Calculated properties

| formula | symmetry | system | method | remark | E_vac − E_F [eV] | lab value |
|---|---|---|---|---|---|---|
| CrNbCN | R3m | (11-20) surface, 7.6 Å film | DFT-r2SCAN | doubtful | 4.10 | - |
| tetragonal TaVGe | P4/nmm | (100) slab, slab thickness = 5.4 Å | DFT-r2SCAN | - | 4.43 | - |
| CoAl12 | Im-3 | (001) surface, 3.7 Å film | DFT-r2SCAN | - | 4.03 | - |
| YHfSb | - | thin film exposing the (100) face, film thickness ~8 Å, plane indexed on the ordered lattice | PBEsol+U+SOC | - | 3.75 | - |
| hexagonal VNiGa | P6₃/mmc | (11-20) slab, slab thickness = 6.2 Å | HSEsol+SOC | - | 5.16 | - |
| tetragonal Sc₄CSn₂ | I4/mmm | (001) slab, slab thickness = 14.8 Å | DFT-PBEsol | - | 3.64 | - |
| TiAl₃ (titanium trialuminide) | - | thin film exposing the (111) face, around 11 Å in thickness | BEEF-vdW | - | 4.60 | - |
| tetragonal Nb₄WMo₅ | P4/mmm | (110) slab, slab thickness = 9.0 Å | DFT (LDA) | - | 4.36 | - |
| rhombohedral Co₄NiCu₂ | R3m | (11-20) slab, slab thickness = 6.1 Å | r2SCAN+rVV10 | - | 4.51 | - |
| orthorhombic Zr₅In₃ | Fmmm | (110) slab, slab thickness = 5.1 Å | DFT-HSE06 | - | 4.12 | - |
| rhombohedral Zr₄CuC₂N | R-3m | (11-20) slab, slab thickness = 4.9 Å | DFT-r2SCAN | - | 3.08 | - |
| orthorhombic WSnS₄ | Pmmn | nanosheet, 4 ML | rVV10 | - | 6.06 | - |
| tetragonal CaY₄Rh₅ | P4/mmm | (101) slab, slab thickness = 10.0 Å | DFT (LDA) | - | 3.46 | - |
| orthorhombic Ti₂VSi₃ | Amm2 | (010) slab, slab thickness = 3.7 Å | DFT-r2SCAN | doubtful | 4.45 | - |
| tetragonal RhCo₈ | I4/mmm | (100) slab, slab thickness = 11.2 Å | DFT-PBEsol | - | 4.51 | - |
| orthorhombic PdNi₂B | Cmcm | (010) slab, slab thickness = 8.3 Å | DFT-r2SCAN | - | 4.75 | - |
| rhombohedral Ru₃Rh₃Co | R3m | (11-20) slab, slab thickness = 6.6 Å | DFT-PBEsol | - | 4.52 | - |
| Mo2C | Pnnm | (010) surface, 13.0 Å film | HISS+SOC | - | 3.65 | Mo2C (phase not stated): work function = 4.74 eV |
| tetragonal Mg₄ScZn₅ | P4/mmm | (110) slab, slab thickness = 9.2 Å | GAM | - | 3.65 | - |
| Ta₃Pt₄ | - | thin film exposing the (110) face, ≈7 Å thick, Ta → Nb substitution at the outermost Ta sites | EV93 | - | 4.02 | - |
| Rh₃Sn₄ | - | thin film exposing the (100) face, ≈12 Å thick, Rh → Ni substitution at the outermost Rh sites | DFT-PBEsol | - | 4.21 | - |
| Mg₂Ru₂Sn | - | thin film exposing the (100) face, roughly 10 angstroms thick, using the ordered phase's crystallographic axes, outermost magnesium atoms replaced by zinc | DFT-PBEsol | - | 4.30 | - |
| PuSb | Fm-3m | (001) surface, 12.3 Å film | DFT-HSE06 | - | 4.27 | - |
| monoclinic Rb₄Hg₂O | C2/m | (010) slab, slab thickness = 6.3 Å | DFT-r2SCAN | - | 2.01 | - |
| Cr4Ga | I4/m | (101) surface, 7.9 Å film | DFT-PBEsol | - | 3.82 | - |
| orthorhombic RuRhPtAl₃ | Amm2 | (010) slab, slab thickness = 6.2 Å | DFT-HSE06 | doubtful | 4.78 | - |
| Nb₂WS₄Se₂ | - | P replacing Se (P_Se) in a sheet, 1 in every 8 substituted | HSEsol | doubtful | 6.20 | - |
| monoclinic V₂Sn₂S₃Se₅ | Cm | nanosheet, 2 ML | HSE12s | doubtful: this k-mesh is coarse for a metal | 6.31 | - |
| rhombohedral RhPd₃As₈ | R-3 | (0001) slab, slab thickness = 3.5 Å | DFT-PBEsol | - | 4.83 | - |
| Ta2TiO6 | P42/mnm | (001) surface, 13.3 Å film | DFT-r2SCAN | - | 3.39 | - |
| monoclinic Zr₂VN₂ | C2/m | (110) slab, slab thickness = 4.1 Å | BEEF-vdW | - | 3.18 | - |
| orthorhombic InNiO₃ | Pnma | (100) slab, slab thickness = 10.6 Å | DFT-r2SCAN | - | 6.17 | - |